{"compound": "orthorhombic GdNiO₃", "method": "r2SCAN meta-GGA", "bulk modulus [GPa]": 191}
{"compound": "CsCu2VS4", "space_group": "P2221", "method": "r²SCAN+rVV10", "bulk modulus [GPa]": 27}
{"compound": "rock-salt SnAs", "method": "r²SCAN+rVV10", "bulk modulus [GPa]": 76}
{"compound": "V17S32", "space_group": "R3m", "method": "r2SCAN meta-GGA", "bulk modulus [GPa]": 44}
{"compound": "trigonal W₁₈ReS₃₅", "space_group": "#156", "method": "r²SCAN+rVV10", "bulk modulus [GPa]": 63}
{"compound": "L12 NiPt₃", "space_group": "#221", "method": "r2SCAN meta-GGA", "bulk modulus [GPa]": 254}
{"compound": "triclinic Cu₂Ti₃O₇", "space_group": "#2", "method": "r²SCAN+U", "bulk modulus [GPa]": 106}
{"compound": "tetragonal TbIrP", "space_group": "#109", "method": "r2SCAN meta-GGA", "bulk modulus [GPa]": 158}
{"compound": "tetragonal HgSnAs₂", "space_group": "#115", "method": "r²SCAN+rVV10", "bulk modulus [GPa]": 57}
{"compound": "WMoNi2P4", "space_group": "P-6m2", "method": "r2SCAN meta-GGA", "bulk modulus [GPa]": 203}
{"compound": "hexagonal K₂Ba₃Sb₃", "space_group": "#193", "method": "r²SCAN+rVV10", "bulk modulus [GPa]": 24}
{"compound": "orthorhombic In₄AsP₃", "space_group": "#38", "method": "r²SCAN+rVV10", "bulk modulus [GPa]": 68}
{"compound": "monoclinic Pd₂Te₃S", "space_group": "#4", "method": "r²SCAN+rVV10", "bulk modulus [GPa]": 41}
{"compound": "triclinic Lu₇GeNb₇WO₃₂", "space_group": "#1", "method": "r2SCAN meta-GGA", "bulk modulus [GPa]": 141}
{"compound": "ringwoodite (Mg₂SiO₄)", "method": "r2SCAN meta-GGA", "bulk modulus [GPa]": 195, "experimental value": "bulk modulus 184 GPa (spinel, 300 K)"}
{"compound": "Sc4Hf4C6Bi", "space_group": "P2/m", "method": "r2SCAN meta-GGA", "bulk modulus [GPa]": 119}
{"compound": "tetragonal Pd₃Cu₂₁Ag₂Au₁₀", "space_group": "#123", "method": "r2SCAN meta-GGA", "bulk modulus [GPa]": 158}
{"compound": "trigonal RhPdBi₂", "space_group": "#164", "method": "r²SCAN+rVV10", "bulk modulus [GPa]": 116}
{"compound": "Sc5As2S", "space_group": "Pnma", "method": "r2SCAN meta-GGA", "bulk modulus [GPa]": 95}
{"compound": "triclinic Cs₂Hf₈NiBe₇HgTe₈", "space_group": "#1", "method": "r²SCAN+rVV10", "bulk modulus [GPa]": 46}
{"compound": "BaAc9Ge2Se8", "space_group": "P4/nmm", "method": "r2SCAN meta-GGA", "bulk modulus [GPa]": 60}
{"compound": "Cs2LiAlAs2", "space_group": "Pmmn", "method": "r²SCAN+rVV10", "bulk modulus [GPa]": 27}
{"compound": "orthorhombic Y₃Ni₂C₄I", "space_group": "#38", "method": "r2SCAN meta-GGA", "bulk modulus [GPa]": 88}
{"compound": "triclinic PdHf₄Zr₃O₁₆", "space_group": "#1", "method": "r2SCAN meta-GGA", "bulk modulus [GPa]": 220}
{"compound": "orthorhombic Ni₅SnO₈", "space_group": "#65", "method": "r²SCAN+U", "bulk modulus [GPa]": 147}
{"compound": "rhombohedral NaTi₂TaC₂O₂", "space_group": "#166", "method": "r2SCAN meta-GGA", "bulk modulus [GPa]": 188}
{"compound": "orthorhombic CoNi₃GaGe₃", "space_group": "#31", "method": "r2SCAN meta-GGA", "bulk modulus [GPa]": 151}
{"compound": "orthorhombic Mg₄NbRh₄Al", "space_group": "#65", "method": "r2SCAN meta-GGA", "bulk modulus [GPa]": 100}
{"compound": "triclinic Pa₂GeO₆", "space_group": "#2", "method": "r²SCAN+rVV10", "bulk modulus [GPa]": 126}
{"compound": "tetragonal PbSnF₄", "space_group": "#123", "method": "r2SCAN meta-GGA", "bulk modulus [GPa]": 78}
{"compound": "tetragonal Zr₁₅GeO₃₂", "space_group": "#121", "method": "r2SCAN meta-GGA", "bulk modulus [GPa]": 132}
{"compound": "triclinic CuIn₂Al₂F₁₅", "space_group": "#2", "method": "r²SCAN+rVV10", "bulk modulus [GPa]": 46}